Relaxed structures from a DFT study of interstitial Zn at the As core of the perfect 60° dislocation in GaAs (F-43m)

They can include metastable forms and reference structures, such as a clean host or a free molecule. Learned potentials proposed many of the starting structures, and made any amorphous part.

The host after the guest has left (288 As and 288 Ga atoms), relaxed in r2SCAN:
576
Lattice="18.9511 -19.7375 -0.8986 22.6495 19.7375 0.508 0 0 16.0337" pbc="T T T"
As 24.841 -0.438 -0.217
As 23.031 -3.717 0.023
Ga 18.357 -2.874 0.011
Ga 25.337 -2.876 0.024
As 11.159 -0.727 0.034
Ga 23.199 -6.183 0.145
As 16.113 -3.746 0.107
As 20.61 -16.868 0.192
Ga 22.992 -16.042 0.18
As 23.196 -13.574 0.222
Ga 25.58 -12.798 0.238
As 25.621 -10.295 0.228
Ga 20.944 -9.463 0.219
As 20.888 -6.999 0.166
As 27.963 -6.925 0.211
Ga 16.28 -6.189 0.228
As 30.339 -3.441 0.192
Ga 16.112 -16.038 0.255
As 16.279 -13.583 0.317
Ga 18.587 -12.747 0.255
As 18.634 -10.289 0.262
Ga 27.97 -9.451 0.273
Ga 30.303 -6.002 0.274
Ga 14.076 -9.477 0.38
As 14.019 -7.052 0.385
Ga 11.633 -3.122 0.377
As 11.789 -10.28 0.504
Ga 32.867 -2.744 0.49
Ga 9.464 -6.388 0.604
As 7.148 -7.06 0.705
As 9.432 -4.005 0.708
As 40.388 -0.44 0.65
As 33.493 -0.32 0.737
Ga 35.896 0.443 0.685
Ga 5.089 -2.889 0.831
As 36.452 2.867 0.83
Ga 7.645 0.442 0.929
As 5.384 -0.46 0.95
Ga 1.15 0.441 1.029
Ga 32.142 3.974 1.003
Ga 34.449 7.05 0.953
As 8.709 2.607 1.062
As 29.907 3.115 1.143
As 32.136 6.363 1.055
Ga 29.812 10.273 1.149
As 11.337 5.864 1.246
Ga 27.566 7.074 1.234
As 27.52 9.492 1.247
Ga 13.56 6.908 1.325
As 13.668 9.444 1.278
Ga 15.994 10.269 1.349
Ga 22.964 10.271 1.343
Ga 25.301 13.573 1.32
Ga 25.461 3.741 1.416
As 18.413 6.147 1.415
As 25.32 6.185 1.351
Ga 20.711 6.975 1.406
As 20.664 9.437 1.373
As 23.004 12.726 1.367
As 16.061 12.761 1.352
Ga 18.413 13.555 1.389
As 18.604 16.02 1.449
As 25.438 16.019 1.392
As 16.291 2.845 1.489
As 23.23 2.856 1.515
Ga 18.577 3.681 1.511
Ga 20.971 16.86 1.451
As 14.476 -0.504 1.682
Ga 16.721 0.411 1.694
Ga 23.645 0.419 1.744
As 21.392 -0.444 1.768
As 28.282 -0.361 1.775
As 19.536 -3.718 2.037
Ga 21.816 -2.886 1.997
As 26.613 -3.662 2.072
Ga 14.961 -2.898 2.089
Ga 28.956 -2.777 2.125
Ga 30.27 0.907 2.064
As 17.182 -16.887 2.249
Ga 19.518 -16.028 2.209
Ga 22.053 -12.749 2.226
As 22.106 -10.279 2.224
Ga 24.444 -9.472 2.219
As 17.434 -7.013 2.228
As 24.401 -6.99 2.165
Ga 19.717 -6.174 2.162
Ga 26.728 -6.145 2.191
As 19.713 -13.569 2.253
Ga 15.187 -12.729 2.335
As 29.12 -10.324 2.3
Ga 17.497 -9.462 2.271
As 31.476 -6.893 2.31
As 15.209 -10.293 2.366
Ga 12.873 -6.249 2.401
As 12.764 -3.825 2.391
Ga 10.704 -0.387 2.356
Ga 10.644 -9.507 2.531
Ga 33.847 -6.128 2.45
As 34.004 -3.64 2.502
As 10.614 -7.105 2.588
Ga 36.433 -2.866 2.561
Ga 6.038 -6.242 2.73
Ga 8.364 -3.14 2.734
As 36.947 -0.433 2.68
Ga 39.322 0.418 2.666
As 6.075 -3.825 2.819
Ga 32.568 0.732 2.785
As 8.418 -0.73 2.89
Ga 35.46 3.793 2.852
As 35.544 6.217 2.936
As 2.206 -0.421 3.037
As 33.171 3.088 2.977
Ga 7.624 3.56 3.027
Ga 4.575 0.441 3.07
As 5.149 2.853 3.094
As 7.789 6.071 3.133
Ga 10.201 6.867 3.139
Ga 31.003 7.124 3.082
As 30.97 9.526 3.135
Ga 28.769 3.912 3.163
As 28.724 6.319 3.222
As 12.806 2.654 3.258
As 14.888 6.105 3.342
As 24.106 9.447 3.341
Ga 12.486 10.306 3.252
Ga 26.384 10.292 3.268
As 26.394 12.721 3.311
As 26.611 2.914 3.427
As 21.891 6.156 3.415
Ga 17.196 6.952 3.401
Ga 24.166 7.001 3.36
As 17.18 9.437 3.36
Ga 19.501 10.256 3.377
As 19.561 12.725 3.391
Ga 21.885 13.558 3.384
As 22.071 16.017 3.448
Ga 24.399 16.884 3.426
As 19.799 2.856 3.543
Ga 15.039 3.603 3.492
Ga 22.066 3.701 3.506
Ga 20.207 0.413 3.737
Ga 27.058 0.497 3.728
As 17.948 -0.44 3.754
As 24.841 -0.436 3.792
Ga 13.579 0.4 3.765
As 23.031 -3.715 4.031
Ga 18.364 -2.875 4.024
Ga 25.337 -2.875 4.032
As 16.119 -3.748 4.108
As 20.613 -16.867 4.211
Ga 22.997 -16.037 4.199
As 23.199 -13.571 4.231
Ga 25.585 -12.802 4.222
As 25.621 -10.299 4.232
Ga 20.945 -9.461 4.225
As 20.888 -6.997 4.174
As 27.962 -6.927 4.222
Ga 16.285 -6.191 4.231
Ga 23.199 -6.182 4.153
As 30.337 -3.442 4.2
Ga 16.112 -16.036 4.265
As 16.279 -13.581 4.326
Ga 18.587 -12.744 4.263
As 18.634 -10.286 4.271
Ga 27.966 -9.453 4.277
Ga 30.302 -6.004 4.282
Ga 14.078 -9.474 4.381
As 14.021 -7.048 4.384
Ga 11.701 -2.937 4.423
As 11.791 -10.278 4.509
Ga 32.864 -2.745 4.499
Ga 9.488 -6.296 4.609
As 11.486 -0.525 4.568
As 7.176 -7.02 4.712
As 9.49 -3.893 4.706
As 40.388 -0.44 4.665
As 33.49 -0.321 4.745
Ga 35.894 0.444 4.694
As 36.451 2.868 4.838
Ga 5.153 -2.844 4.862
Ga 1.151 0.439 5.049
Ga 8.178 0.382 5.045
Ga 32.14 3.975 5.01
Ga 34.449 7.052 4.959
As 5.703 -0.435 5.054
As 8.863 2.763 5.069
As 29.905 3.117 5.15
As 32.136 6.364 5.062
Ga 11.518 3.425 5.206
As 11.336 5.982 5.23
Ga 27.574 7.088 5.244
Ga 29.829 10.304 5.161
Ga 13.665 6.895 5.322
As 13.661 9.428 5.28
As 27.534 9.509 5.256
Ga 25.322 13.589 5.335
Ga 25.467 3.747 5.426
As 18.424 6.157 5.422
As 25.327 6.193 5.361
Ga 20.723 6.984 5.415
As 20.672 9.446 5.382
Ga 15.996 10.258 5.354
Ga 22.973 10.28 5.354
As 23.02 12.738 5.379
As 16.057 12.752 5.359
Ga 18.411 13.55 5.398
As 25.488 16.04 5.411
As 16.348 2.842 5.531
As 23.236 2.861 5.527
Ga 18.626 3.695 5.541
As 18.603 16.017 5.459
Ga 20.971 16.859 5.464
As 14.681 -0.534 5.786
As 21.398 -0.442 5.787
As 28.281 -0.362 5.783
Ga 16.882 0.427 5.78
Ga 23.651 0.422 5.757
As 19.541 -3.718 6.048
Ga 21.822 -2.885 6.01
As 26.613 -3.663 6.081
Ga 15 -2.944 6.129
Ga 28.955 -2.778 6.133
Ga 30.267 0.908 6.068
Ga 19.517 -16.024 6.219
Ga 22.055 -12.744 6.234
As 22.104 -10.276 6.233
Ga 24.443 -9.475 6.226
As 17.433 -7.009 6.238
As 24.402 -6.992 6.172
Ga 19.718 -6.175 6.171
Ga 26.728 -6.147 6.2
As 17.181 -16.885 6.258
As 19.715 -13.565 6.261
Ga 15.186 -12.724 6.341
As 29.126 -10.344 6.3
Ga 17.496 -9.458 6.278
As 31.475 -6.903 6.316
As 15.207 -10.288 6.372
Ga 12.887 -6.258 6.41
As 12.782 -3.846 6.398
Ga 10.643 -9.497 6.53
Ga 33.846 -6.134 6.458
As 34.001 -3.644 6.509
As 10.616 -7.093 6.583
Ga 36.43 -2.868 6.569
Ga 6.075 -6.198 6.743
As 36.944 -0.434 6.688
Ga 39.32 0.419 6.676
As 6.157 -3.77 6.836
Ga 8.457 -3.071 6.776
Ga 32.562 0.733 6.79
Ga 35.456 3.796 6.858
As 35.543 6.219 6.942
As 2.247 -0.417 7.034
Ga 4.632 0.434 7.05
As 33.168 3.088 6.983
As 9.061 -0.715 7.069
As 5.206 2.855 7.087
Ga 7.686 3.596 7.089
Ga 31.004 7.126 7.088
As 30.972 9.528 7.143
Ga 28.772 3.913 7.172
As 7.777 6.09 7.15
As 28.726 6.32 7.231
Ga 10.169 6.849 7.223
As 24.119 9.46 7.35
Ga 12.492 10.294 7.264
Ga 26.398 10.312 7.276
As 26.427 12.747 7.321
As 12.714 2.712 7.36
As 26.614 2.915 7.437
As 14.894 6.113 7.37
As 21.898 6.163 7.426
Ga 17.215 6.956 7.413
Ga 24.174 7.011 7.369
As 17.18 9.437 7.37
Ga 19.504 10.258 7.386
As 19.565 12.726 7.4
Ga 21.89 13.562 7.392
Ga 24.416 16.89 7.43
Ga 13.215 0.273 7.544
Ga 15.037 3.628 7.469
Ga 22.082 3.708 7.524
As 22.083 16.021 7.455
As 19.819 2.856 7.57
Ga 27.061 0.498 7.738
As 17.999 -0.443 7.825
As 24.843 -0.434 7.804
Ga 20.249 0.417 7.779
As 23.034 -3.716 8.042
Ga 18.379 -2.883 8.042
Ga 25.339 -2.873 8.042
As 16.135 -3.763 8.149
As 20.635 -16.863 8.207
Ga 23.03 -16.036 8.196
As 23.2 -13.568 8.239
As 25.619 -10.295 8.243
Ga 20.942 -9.458 8.234
As 20.888 -6.995 8.183
As 27.964 -6.939 8.226
Ga 23.2 -6.184 8.162
As 30.335 -3.448 8.206
Ga 16.101 -16.032 8.266
As 16.277 -13.578 8.331
Ga 25.579 -12.793 8.258
Ga 18.585 -12.738 8.269
As 18.631 -10.281 8.279
Ga 27.97 -9.468 8.29
Ga 16.291 -6.201 8.254
Ga 30.302 -6.011 8.29
Ga 14.079 -9.477 8.393
As 14.026 -7.055 8.399
Ga 11.656 -3.019 8.415
As 11.154 -0.648 8.383
As 11.789 -10.275 8.512
Ga 32.86 -2.748 8.505
Ga 9.477 -6.356 8.622
As 7.164 -7.042 8.724
As 9.472 -3.975 8.737
As 40.401 -0.438 8.664
Ga 35.881 0.445 8.696
As 33.48 -0.322 8.75
As 36.443 2.868 8.843
Ga 5.168 -2.848 8.868
Ga 1.173 0.441 9.039
Ga 32.142 3.975 9.018
Ga 34.448 7.055 8.965
As 5.711 -0.436 9.053
Ga 8.151 0.354 9.062
As 8.835 2.752 9.139
As 32.136 6.364 9.07
As 29.908 3.115 9.159
Ga 29.819 10.289 9.169
Ga 11.396 3.443 9.325
As 11.328 5.99 9.28
Ga 27.571 7.082 9.253
As 13.66 9.428 9.296
As 27.528 9.501 9.265
Ga 25.328 13.593 9.341
Ga 25.471 3.746 9.438
As 18.418 6.149 9.435
As 25.325 6.19 9.37
Ga 13.666 6.901 9.355
Ga 20.719 6.98 9.425
As 20.671 9.443 9.39
Ga 15.999 10.257 9.367
Ga 22.973 10.281 9.361
As 23.025 12.739 9.385
As 16.057 12.75 9.368
Ga 18.412 13.55 9.406
As 25.499 16.043 9.416
As 16.287 2.835 9.523
As 23.242 2.859 9.543
Ga 18.585 3.684 9.537
As 18.605 16.017 9.464
Ga 20.975 16.861 9.466
As 14.473 -0.532 9.665
Ga 16.708 0.396 9.742
As 21.414 -0.444 9.817
As 28.284 -0.362 9.792
Ga 23.664 0.421 9.777
Ga 21.826 -2.889 10.023
As 19.544 -3.723 10.068
As 26.615 -3.664 10.086
Ga 14.945 -2.92 10.121
Ga 28.958 -2.778 10.142
Ga 30.27 0.908 10.083
Ga 19.509 -16.019 10.205
Ga 22.051 -12.738 10.241
As 22.103 -10.272 10.238
Ga 24.443 -9.472 10.241
As 24.402 -6.99 10.181
Ga 19.72 -6.178 10.185
Ga 26.729 -6.147 10.205
As 17.174 -16.884 10.254
As 19.711 -13.562 10.264
As 29.124 -10.34 10.319
Ga 17.496 -9.462 10.293
As 17.436 -7.015 10.258
As 31.474 -6.902 10.325
Ga 15.186 -12.729 10.35
As 15.209 -10.295 10.382
Ga 12.878 -6.266 10.417
As 12.756 -3.855 10.402
Ga 10.645 -9.515 10.542
Ga 33.845 -6.134 10.467
As 33.999 -3.644 10.515
As 10.616 -7.118 10.599
Ga 36.426 -2.868 10.571
As 36.933 -0.433 10.686
Ga 39.302 0.423 10.66
Ga 6.071 -6.203 10.752
As 6.152 -3.774 10.85
Ga 8.454 -3.083 10.786
Ga 32.566 0.733 10.803
Ga 35.457 3.796 10.866
As 35.542 6.219 10.948
As 2.248 -0.417 11.033
As 33.17 3.089 10.992
As 9.037 -0.721 11.106
Ga 4.636 0.438 11.051
As 5.196 2.86 11.102
Ga 31.003 7.12 11.097
Ga 7.672 3.601 11.163
Ga 28.774 3.909 11.182
As 7.773 6.095 11.178
As 28.725 6.316 11.24
As 30.97 9.52 11.151
Ga 10.165 6.856 11.285
Ga 12.49 10.297 11.284
Ga 26.394 10.308 11.284
As 26.423 12.743 11.329
As 12.685 2.715 11.401
As 26.617 2.912 11.447
As 14.886 6.114 11.393
As 21.892 6.158 11.434
Ga 17.208 6.954 11.427
Ga 24.167 7.007 11.377
As 17.179 9.435 11.382
As 24.115 9.456 11.358
Ga 19.503 10.257 11.394
As 19.564 12.725 11.407
Ga 21.89 13.561 11.397
Ga 24.414 16.89 11.43
Ga 13.172 0.27 11.549
Ga 15.011 3.627 11.484
Ga 22.06 3.702 11.525
As 22.081 16.02 11.458
As 19.791 2.855 11.565
Ga 27.067 0.496 11.75
As 17.922 -0.447 11.784
As 24.852 -0.438 11.818
Ga 20.183 0.411 11.766
Ga 18.351 -2.88 12.044
As 16.105 -3.743 12.143
As 23.037 -3.719 12.054
Ga 25.343 -2.878 12.051
As 20.597 -16.864 12.199
Ga 22.974 -16.022 12.184
As 23.193 -13.56 12.243
Ga 20.944 -9.463 12.246
As 20.89 -7.001 12.195
As 27.963 -6.925 12.232
Ga 23.202 -6.185 12.173
As 30.339 -3.442 12.215
Ga 16.11 -16.036 12.276
As 16.277 -13.582 12.342
Ga 25.58 -12.791 12.289
Ga 18.586 -12.746 12.28
As 18.634 -10.289 12.291
As 25.619 -10.291 12.254
Ga 27.967 -9.449 12.303
Ga 16.278 -6.187 12.258
Ga 30.303 -6.003 12.299
Ga 14.079 -9.486 12.4
As 14.022 -7.064 12.402
Ga 11.64 -3.02 12.419
As 11.128 -0.654 12.419
As 11.791 -10.286 12.525
Ga 32.865 -2.745 12.514
Ga 9.471 -6.372 12.629
As 7.158 -7.053 12.731
As 9.464 -3.991 12.744
As 40.361 -0.439 12.653
Ga 35.893 0.446 12.708
As 33.49 -0.32 12.761
Ga 5.143 -2.853 12.872
As 36.449 2.87 12.852
Ga 1.11 0.446 13.004
Ga 32.143 3.972 13.028
Ga 34.449 7.046 12.976
As 5.671 -0.443 13.065
Ga 8.114 0.369 13.077
As 32.136 6.36 13.079
As 8.829 2.748 13.18
As 29.909 3.112 13.169
Ga 29.815 10.279 13.176
As 11.322 5.984 13.321
Ga 27.567 7.076 13.261
As 13.657 9.432 13.31
As 27.523 9.495 13.273
Ga 25.319 13.586 13.347
Ga 25.462 3.741 13.442
As 18.412 6.148 13.447
As 25.321 6.186 13.377
Ga 13.651 6.9 13.384
Ga 20.712 6.977 13.433
As 20.668 9.44 13.399
Ga 15.994 10.259 13.378
Ga 22.968 10.277 13.368
As 23.018 12.734 13.392
As 16.055 12.751 13.376
Ga 18.409 13.549 13.412
As 25.48 16.036 13.421
As 16.275 2.84 13.534
As 23.231 2.856 13.542
Ga 11.485 3.416 13.473
Ga 18.569 3.683 13.541
As 18.597 16.016 13.469
Ga 20.962 16.858 13.465
As 14.439 -0.518 13.692
Ga 16.686 0.398 13.73
As 21.389 -0.446 13.801
As 28.287 -0.363 13.803
Ga 23.643 0.418 13.773
Ga 21.814 -2.888 14.025
As 19.535 -3.722 14.064
As 26.616 -3.664 14.098
Ga 14.942 -2.905 14.136
Ga 30.274 0.906 14.092
Ga 19.516 -16.029 14.225
As 24.403 -6.99 14.191
Ga 19.716 -6.177 14.19
Ga 26.73 -6.147 14.216
Ga 28.959 -2.778 14.151
As 17.18 -16.888 14.269
As 19.712 -13.571 14.276
Ga 22.051 -12.748 14.255
As 22.106 -10.279 14.251
As 29.119 -10.32 14.317
Ga 17.495 -9.461 14.298
Ga 24.444 -9.471 14.251
As 17.431 -7.012 14.258
As 31.476 -6.891 14.333
Ga 15.187 -12.728 14.361
As 15.207 -10.292 14.394
Ga 12.877 -6.287 14.422
As 12.763 -3.877 14.389
Ga 33.847 -6.128 14.476
As 34.005 -3.64 14.525
Ga 10.642 -9.524 14.552
As 10.612 -7.127 14.607
Ga 36.433 -2.866 14.583
As 36.947 -0.433 14.701
Ga 39.322 0.419 14.685
Ga 6.058 -6.221 14.756
Ga 8.42 -3.114 14.774
Ga 32.57 0.732 14.811
As 6.121 -3.795 14.851
Ga 35.461 3.794 14.878
As 2.136 -0.418 15.006
Ga 4.463 0.466 14.967
As 33.173 3.089 15.003
As 35.543 6.217 14.961
As 5.114 2.86 15.075
Ga 31.001 7.115 15.105
As 8.851 -0.732 15.154
Ga 7.584 3.576 15.172
Ga 28.77 3.906 15.189
As 7.786 6.083 15.183
As 28.723 6.312 15.247
As 30.967 9.515 15.158
Ga 12.485 10.309 15.294
Ga 26.388 10.3 15.292
As 26.41 12.733 15.337
As 14.88 6.114 15.41
As 21.889 6.156 15.441
Ga 10.202 6.878 15.355
Ga 17.191 6.953 15.434
Ga 24.165 7.003 15.384
As 17.178 9.437 15.39
As 24.109 9.451 15.365
Ga 19.498 10.255 15.402
As 19.557 12.723 15.414
Ga 21.88 13.557 15.403
Ga 24.382 16.881 15.428
As 26.611 2.91 15.452
Ga 14.927 3.608 15.473
Ga 22.059 3.7 15.529
As 22.058 16.015 15.463
Ga 13.304 0.514 15.592
As 19.792 2.855 15.567
As 12.592 2.845 15.686
As 17.928 -0.445 15.773
Ga 20.186 0.412 15.761
Ga 27.059 0.495 15.754
